* Sr16ZrSn15O48 (I4/m): HSE mean atomic volume 13.2 Å^3/atom
* Fe4O16Rh3TiZn4 (P-1): r²SCAN+U bulk modulus B_0 188 GPa